Calculated properties

| Compound | Case | Functional | Remark | Result |
|---|---|---|---|---|
| Ge–H cleavage reaction of GeH$_{3}$-H with HF$_{2}$⁻ in water | with 3 extra water molecules treated explicitly, 1 mol L⁻¹ etchant, direct pathway involving no adduct | ωB97M-V/SMD//B3LYP-D4 | this method missed its lab check; the change with temperature is unreliable; ωB97M-V's barriers for Ge and SiGe are far above those from measured etch rates | activation free energy at 80 °C (largest rise from the reactants or any earlier minimum) 135.8 kJ mol⁻¹; log₁₀(k$_{TST}$/s⁻¹) per bond (80 °C, [etchant] = 1 M) -7.2 |
| breaking of the Si-Ge bond in a cluster model of SiGe, SiH(SiH$_{3}$)$_{2}$-GeH$_{3}$, on reaction with OH⁻ in the aqueous phase | associative pathway, 3 additional explicit waters, etchant concentration 1 mol/L | ωB97M-V/SMD//B3LYP-D4 | this method missed its lab check; the change with temperature is unreliable; ωB97M-V's barriers for Ge and SiGe are far above those from measured etch rates | activation free energy at 80 °C (largest rise from the reactants or any earlier minimum) 67.1 kJ mol⁻¹; log₁₀(k$_{TST}$/s⁻¹) per bond (80 °C, [etchant] = 1 M) 2.9 |
| aqueous oxidation of the Ge-H bond of GeH(GeH3)2-H (a cluster model of germanium) by H2O2 with HF | 3 more explicit waters, c(etchant) = 1 mol/L, etchant preassembled, oxidation in one step | ωB97M-V/SMD//B3LYP-D4 | this method missed its lab check; the change with temperature is unreliable; B3LYP-D4 and ωB97M-V disagree, so the saddle may be misplaced; probably too high, as this functional overestimates saddles with a long O-O bond; ωB97M-V's barriers for Ge and SiGe are far above those from measured etch rates | activation free energy at 80 °C (largest rise from the reactants or any earlier minimum) 155.7 kJ mol⁻¹; log₁₀(k$_{TST}$/s⁻¹) per bond (80 °C, [preassociated etchant] = 1 M) -10.2 |
| aqueous cleavage of the Si-O bond of Si(CH3)(OH)2-OSiH3 (a cluster model of a low-k organosilicate) by water (helped by NH4⁺) | associative pathway, 3 additional explicit waters, etchant concentration 1 mol/L | ωB97M-V/SMD//B3LYP-D4 | this method missed its lab check; the change with temperature is unreliable | activation free energy at 80 °C (largest rise from the reactants or any earlier minimum) 127.1 kJ mol⁻¹; log₁₀(k$_{TST}$/s⁻¹) per bond (80 °C, [etchant] = 1 M) -5.9 |